formula; symmetry; case; functional; remark; result
reaction Ni(iPr-amd)2* → Ni(CH3CH(CH2)NC(CH3)NCH(CH3)CH3)(iPr-amd)* + H* on Al/Ni-terminated NiAl(110) precovered with 0.6 iPr-amd per nm²; -; 1.64 nm² cell, iPr-amd: N,N'-diisopropylacetamidinate; rev-vdW-DF2; "this method missed its lab check on clean surfaces' barriers; the layer rearranges into a higher form than its reference, and a lower one may exist"; intrinsic activation energy of the surface step, from the adsorbed reactant 0.98 eV
cubic Y2O3; -; Ca–Ca defect pair (Ca(Y)–Ca(Y)), charge -1, spin 1/2, on the Y site with 6 O at a mean 2.28 Å and the Y site with 6 O at a mean 2.28 Å, about C1 symmetry, nucleus: O with 2 Y at 2.29 to 2.32 Å and 2 Ca at 2.49 to 2.63 Å, with the most spin; DFT-HSE06; this charge is never the stable one; "¹⁷O A_iso -37.9 MHz; electron–nuclear dipolar coupling constant T for ¹⁷O (A∥ = A_iso + 2T) -122 MHz; nuclear quadrupole coupling constant of ¹⁷O -15.5 MHz; asymmetry parameter of the electric-field-gradient (EFG) tensor 0.04; N↑ − N↓ in the atom's Voronoi cell 0.844 electrons; integrated s spin density inside the atomic PAW sphere 0.011 electrons"
reaction Pt(acac)2(g) + 3/4 CH3CH2OH(g) → Pt(s) + 7/4 Hacac(g) + 3/4 CH3CHO(g) + 3/8 C2H4(g) + 1/2 CO(g); -; Hacac: acetylacetone (enol), acac: acetylacetonate; ωB97M(2) with measured sublimation enthalpies; the same calculation in ωB97M-V missed its lab check; ΔHr at 298 K -0.36 eV
amorphous In-Ga oxide (In:Ga = 1:1); -; O atom (bonded to 3 In and 1 Ga at 1.97 to 2.20 Å), defect-free, quenched sample 8; LAK on r2SCAN geometries; "such values missed their lab check; a learned potential made the glass"; C_Q(¹⁷O) -2.11 MHz
substitutional P at the Si dangling-bond site (three N neighbours) near the interface between Si3N4 and the polar faces of Al0.25Ga0.75N; -; 1.0 Å into amorphous Si3N4 from interface 2 (N face, (000-1), of Al0.25Ga0.75N); DFT-HSE06; one site in one model; "total spin moment in charge state 0 0.00 μ_B; length of the shortest bond formed by the P atom, with N, charge state 0 1.748 Å; Q(P) from IAO analysis, charge state 0 0.99 e"
homogeneous gas-phase protolytic reaction between InHCl2 and H2 producing InH2Cl and HCl; -; -; PW6B95-D3(BJ)//ωB97X-D3(BJ); the same calculation in ωB97M-V missed its lab check on activation energies; enthalpy of activation at 298 K (singlet pathway, from separated reactants) 124.9 kJ/mol
ZrO2(-111) (monoclinic phase, bare surface); -; reaction Zr* + GeCl4(g) → [1 Ge in Zr's place]* + ZrCl4(g) at a top Zr atom (originally bonded to 6 O), 1.33 nm² surface cell; ωB97M-V//r2SCAN+rVV10; not checked against measurements; reaction energy for the conversion step 2.51 eV
(Ca, Ti) co-doped layered hexagonal AlN with 16.7% Ca and 16.7% Ti on the cation sites, layers held flat; -; film constrained in plane to the (0001) net of the wurtzite phase, equibiaxial strain +2%, alloy modeled by one Al32Ca8Ti8N48 SQS; HSE06 on r2SCAN+rVV10 geometries; not checked against measurements; film energy relative to the wurtzite-type film 216.9 meV per formula unit
reaction MoCp2* → Mo(cyclo[CCHCHCHCH])(Cp)* + H* on Si-terminated Mo5Si3(110); -; -; harmonic transition-state theory on rev-vdW-DF2; this method missed its lab check on barriers; "base-10 logarithm of the forward reaction rate constant in s⁻¹ at 200 °C 10.9; base-10 logarithm of the forward reaction rate constant in s⁻¹ at 300 °C 11.3; base-10 logarithm of the forward reaction rate constant in s⁻¹ at 400 °C 11.6; log10 of the site-normalized backward rate constant in s⁻¹ at unit coverages, 300 °C 3.8"
migration of F along a Σ3 [1-10](111) symmetric tilt grain boundary in fcc-Rh; -; -; RPBE; the same calculation in r2SCAN missed its lab check; "ΔE_sub of F relative to the most stable F state there 0.00 eV; energy of substitutional F paired with an Rh-site vacancy, relative to the lowest-energy F state there 0.52 eV; energy difference between interstitial F and the most stable state of F there 1.57 eV"
CHCN* fragmentation step giving CH* + CN* on a HfN(100) slab with an Hf/N mixed termination; -; -; optB88-vdW//rev-vdW-DF2; "the same calculation in rev-vdW-DF2 missed its lab check; the barrier may be too low, as DFT didn't follow the whole path"; intrinsic activation energy of the surface step, from the adsorbed reactant 2.46 eV
the reaction Ru(C6H6)(chd)* → Ru(chd)* + C6H6* on Ru(10-11); -; chd: 1,3-cyclohexadiene; harmonic transition-state theory on rev-vdW-DF2; "this method missed its lab check on barriers; the path may rise further; only an estimate, as no saddle converged; further bonds break past the saddle"; "base-10 logarithm of the forward reaction rate constant in s⁻¹ at 200 °C 8.0; base-10 logarithm of the forward reaction rate constant in s⁻¹ at 300 °C 8.8; base-10 logarithm of the forward reaction rate constant in s⁻¹ at 400 °C 9.4; log₁₀ of the surface reaction probability per collision from the gas phase at 300 °C 0.0"
In_4 on Si(111) terminated with 1 ML CH3, counted as one CH3 per top Si atom; -; lowest total energy among the structures sampled, no cluster-surface reaction; HSE06+D3(BJ)//r2SCAN+rVV10; the same calculation in r2SCAN+rVV10 missed its lab check; "average adatom–adatom binding energy per atom of the cluster, isolated-adatom reference (positive = attractive) 1.05 eV; average binding energy per atom of the supported cluster, free-atom reference (positive = bound) 1.43 eV; fragmentation energy into adsorbed clusters of 2 and 2 atoms 1.74 eV"
α-cristobalite SiO2(101) slab with single (Q3) silanols at a coverage of 4.9 nm⁻²; -; "C atom (in C12H16HfN; bonded to H, 2 C and Hf; one of 8 alike) of the adsorbed product of the step O-Hf(MeCp)2(OMe)* + NH3 → O-Hf(MeCp)2(NH2)* + MeOH (earlier: Hf(MeCp)2Me(OMe) binds at O-H and loses Me as CH4), adsorbed at a surface density of 0.61 × 10¹⁴ per cm²"; PBEsol ΔSCF on r2SCAN+rVV10 geometries; "not checked against measurements; the product may have lower forms"; core-level C 1s binding-energy shift (relative to C bonded to H, 2 C and Hf in gaseous Hf(MeCp)2Me(OMe), a mean over 4 such atoms) 0.34 eV
BF3(ads) on Ir(100); -; -; detailed balance with unit sticking on rev-vdW-DF2; this method missed its lab check on binding energies; "desorption rate constant at 200 °C, log10(k/s⁻¹) 12.9; desorption rate constant at 300 °C, log10(k/s⁻¹) 13.0; desorption rate constant at 400 °C, log10(k/s⁻¹) 13.1"
ferroelectric orthorhombic HfO2; -; N-on-O substitution (N(O)), O site surrounded by 4 Hf atoms averaging 2.18 Å away, m_tot(q = 0) = 1 μB, m_tot(q = -1) = 0 μB, q = 0 not in its ground-state configuration; DFT-r2SCAN; -; "configuration-coordinate difference ΔQ between the q = 0 and q = -1 equilibrium geometries 3.19 amu^½ Å; maximum atomic displacement between charge states 0 and -1 0.12 Å"
reaction CH4* → CH3* + H* on Si-terminated Mo3Si(110) precovered with 7.4 CH3 per nm²; -; surface cell area 1.35 nm²; harmonic transition-state theory on optB88-vdW//rev-vdW-DF2; "the same calculation in rev-vdW-DF2 missed its lab check on clean surfaces' barriers; the layer has a lower arrangement that the search missed; the barrier may be too high, as the path starts above the reactants' lowest state; the layer rearranges into a higher form than its reference, and a lower one may exist"; "base-10 logarithm of the forward reaction rate constant in s⁻¹ at 200 °C -3.9; base-10 logarithm of the forward reaction rate constant in s⁻¹ at 300 °C -1.6; base-10 logarithm of the forward reaction rate constant in s⁻¹ at 400 °C 0.1; log10 γ (reaction probability per gas-phase collision with the surface, no blocking by the layer, 300 °C) -12.8"
amorphous oxide with a metal composition of In:Ga:Zn = 1:4:1; -; "Ga atom (bonded to 5 O; to 6 O without the defect; 2.40 Å from the defect) at an O vacancy (charge +2; the missing O was bonded to 1 In, 2 Ga and 1 Zn; nearest metals Ga at 1.9 Å, Zn at 2.2 Å, In at 2.3 Å, Ga at 2.4 Å and Ga at 3.5 Å)"; DFT-r2SCAN; "not checked against measurements; a learned potential made the glass; includes a lasting rearrangement of the glass; without the cell's charged background, about 0.2 eV higher per unit of positive charge; with the core hole its sign may differ"; "initial-state chemical shift of the Ga 1s binding energy from its mean in the defect-free film 0.04 eV; Ga 1s binding energy shift without final-state effects, relative to the same atom in the absence of the defect 0.14 eV"
hydrogen at an interstitial site near the junction of orthorhombic-phase HfO2(100) and amorphous SiO2; -; 4.0 Å into orthorhombic HfO2 from interface 2, bonded to 1 O in charge state +1 and to 3 Hf in charge state -2; DFT-HSE06; "one site in one model; one charge is only metastable; its depth differs with its charge; this method missed its lab check; includes rebonding"; "frozen-geometry -2 → -1 transition level above the valence-band top of orthorhombic HfO2 4.34 eV; reorganization energy in the final charge state, q = -2 → -1 1.84 eV; configuration-coordinate difference ΔQ between the -1 and -2 charge states 7.0 amu^½ Å"
gas-phase ligand exchange Rh(C2H4)2(acac) + AlCl3 → Rh(C2H4)2Cl + Al(acac)Cl2; -; acac: acetylacetonate; ωB97X-D3(BJ); -; "ΔSTS (298 K, 1 bar, singlet, step 2 of 2, vs. separated reactants) -189.5 J/(mol K); ΔZPE‡ relative to separated reactants (singlet path, step 2 of 2) 5.4 kJ/mol"
gaseous CHF=CF; -; name: 1,2-difluorovinyl radical; binary-encounter-Bethe (BEB) theory on G0W0 levels//ωB97X-D3(BJ); not checked against measurements; "total electron ionization cross section at 100 eV 6.16 Å²; total electron ionization cross section at 200 eV 5.43 Å²; total electron ionization cross section at 500 eV 3.47 Å²; total electron ionization cross section at 1000 eV 2.18 Å²"
Ga dissolved interstitially in a-SiCN:H with 21% H; -; charge +2, Fermi level at the gap centre, ⟨lowest-energy site⟩ averaged over the simulation cells; HSE06 on r2SCAN geometries; "not checked against measurements; the glass is a bond-switching model; the guest binds to a flaw of the glass in some cells; the glass settled further in some cells"; solution energy relative to a free Ga atom -0.95 eV
Pd2Si; P-62m; C trapped at a vacancy of Si, the lowest of the inequivalent Si sites, C next to 6 Pd, including the vacancy's formation, C taken from CH4 with release of H2, removed Si referred to the pure element; PBEsol on rescaled r2SCAN geometries; not checked against measurements; "E_sol (no ZPE) 5.83 eV; energy of dissolution (r2SCAN ZPVE included) 5.23 eV"
Pt(CH2CHCH2)2 adsorbed on Si-terminated PtSi(011) (axes b < a < c) precovered with 3.8 CH2CHCH2 per nm²; -; surface cell area 1.58 nm²; rev-vdW-DF2; the layer rearranges into a higher form than its reference, and a lower one may exist; "net Bader charge of the adsorbate -1.44 e; change in work function due to adsorption -0.07 eV; ω_max of the adsorbate (harmonic) 3098 cm-1"
homogeneous gas-phase protolytic reaction between SiH(CH3)(OCH3)2 and CH3OH producing SiH(OCH3)3 and CH4; -; -; ωB97X-D3(BJ); -; "entropy of reaction at 298 K and 1 bar -23.4 J/(mol K); zero-point energy correction to the reaction enthalpy -1.2 kJ/mol"
surface reaction IrCl3* → IrCl2* + Cl* over IrSi(011), Si-terminated, axes b < a < c, with a preadsorbed H density of 12.7 per nm²; -; surface cell area 1.57 nm²; rev-vdW-DF2; "this method missed its lab check on clean surfaces' barriers; it may split as it lands; the barrier may be too high, as the path starts above the reactants' lowest state; no saddle, and the path may rise further"; energy barrier of the proposed pathway from the adsorbed reactant 0.98 eV
Ti2AlC; P63/mmc; interstitial Ar, under 1 bar of Ar, if no compound forms; PBEsol on rescaled r2SCAN geometries; not checked against measurements; "log₁₀ solubility of Ar (Ar/host atomic ratio) at 100 °C -82.0; log₁₀ solubility of Ar (Ar/host atomic ratio) at 400 °C -48.8; log₁₀ solubility of Ar (Ar/host atomic ratio) at 800 °C -33.3"
product complex of the gas-phase ligand exchange Co(acac)2 + SiH(CH3)3 → CoH(acac) + Si(CH3)3(OC(CH3)(CHC(CH3)(O))); -; "quartet; acac: acetylacetonate"; r2SCAN-D4//ωB97X-D3(BJ); not checked against measurements; enthalpy change from the free reactants at 298 K 54.3 kJ/mol
zinc-blende InP; #216; Cd–H defect pair (Cd(In)–H(i)), 0 charge state, C_3v configuration; HSE06 at r2SCAN's lattice; -; length of the H–P bond at the defect center in a supercell of 64 lattice sites with single-k-point sampling 1.410 Å
cassiterite (SnO2); -; Sb–Zn defect pair (Sb(Sn)–Zn(Sn)), charge 0, spin 1/2, about Cs symmetry, nucleus: Sn with 6 O at 2.01 to 2.08 Å, 4.69 Å from the atom with the most spin; DFT-HSE06; the isotropic part lacks core polarization; "¹¹⁹Sn isotropic hyperfine parameter 15.7 MHz; anisotropic ¹¹⁹Sn hyperfine coupling constant b (A∥ = a + 2b) 0.35 MHz"
Cu; #225; Y dissolved; DFT-r2SCAN; this method missed its lab check on differences between solutes; Q_vac (equilibrium, from the most stable site) 1.29 eV
alpha-Al2O3; -; Hf–Zr defect pair (Hf(Al)–Zr(Al)), charge-state-specific ground-state geometry; DD-r2SCAN; not checked against measurements; "(+/0) thermodynamic transition level above the valence band edge 7.05 eV; pressure coefficient of the (+1/0) charge transition level with respect to the valence band edge 5 meV/GPa; d(EC − ET)/dp, +1/0 level 45 meV/GPa"